DFT results

We ran PET-OMat-S (machine-learned potential) on Ni₅Ru (Pmmn, orthorhombic) and found that its Hill shear modulus is 91.02 GPa, its Hill Young's modulus EH is 235.5 GPa, its isotropic Poisson ratio (VRH) is 0.293, its longitudinal wave speed cL in a polycrystal is 5.682 km s⁻¹, its vt (polycrystal) is 3.072 km s⁻¹ and its elastic Debye temperature θD is 454.6 K.

When Mo₄W₂Ta (Cm, monoclinic) is calculated with PET-OMAD-S (machine-learned potential), the Hill shear modulus is 97.22 GPa, the Hill Young's modulus EH is 259.2 GPa, the isotropic Poisson ratio (VRH) is 0.333, the longitudinal wave speed cL in a polycrystal is 5.257 km s⁻¹, the vt (polycrystal) is 2.628 km s⁻¹ and the elastic Debye temperature θD is 350.4 K.

We ran PET-MAD-S 1.6 (machine-learned potential) on GaZnRu₂Sc₄ (R3̄m, rhombohedral) and found that its Hill shear modulus is 49.78 GPa, its Hill Young's modulus EH is 128.9 GPa, its C11 is 172.4 GPa, its C12 is 70.70 GPa, its C13 is 70.10 GPa and its C33 is 177.5 GPa.

When Ni₂Co₂Fe (R3̄m, rhombohedral) is calculated with SevenNet-l3i5 (machine-learned potential), the Hill shear modulus is 80.39 GPa, the Hill Young's modulus EH is 207.1 GPa, the C11 is 280.6 GPa, the C12 is 84.49 GPa, the C13 is 85.79 GPa and the C33 is 410.3 GPa.